Computed values

At the HSE level, Zn2VO4 (space group C2/m) (remark: doubtful: it includes the strain energy of another functional's geometry) shows a formation energy of -1.92 eV/atom.
At the GGA-PBEsol level, ZnSnO3 (space group R-3c) shows a formation energy of -1.59 eV/atom.
According to PET-MAD-S 1.6 (machine-learned potential), Sc4SnC2Se (space group P-6m2) has a formation energy of -1.10 eV/atom.
According to r²SCAN+SOC, W7Ag (space group Cmmm) (remark: doubtful: it includes the strain energy of another functional's geometry) has a formation energy of 0.18 eV/atom.
At the SevenNet-0 (machine-learned potential) level, CoTeS (space group P3m1) (remark: doubtful: it includes the strain energy of another functional's geometry) shows a formation energy of -0.30 eV/atom.
At the r²SCAN+SOC level, NaHgSe (space group C2/m) (remark: doubtful: it includes the strain energy of another functional's geometry) shows a formation energy of -0.72 eV/atom.
At the r²SCAN level, GeSi5 (space group R32) shows a formation energy of 0.02 eV/atom.
At the r²SCAN level, MgYAl4 (space group P-3m1) shows a formation energy of -0.30 eV/atom.
At the GGA-PBEsol level, Zr10Ga2CdIn3 (space group Fmm2) shows a formation energy of -0.38 eV/atom.
At the GGA-PBEsol level, Ti12Al6C5N (space group P-31m) shows a formation energy of -0.86 eV/atom.
According to LDA, Cs2Rh2SeS3 (space group Cm) (remark: doubtful: it includes the strain energy of another functional's geometry) has a formation energy of -0.95 eV/atom.
According to HSE, LaSe2 (space group P2_1/c) has a formation energy of -1.97 eV/atom.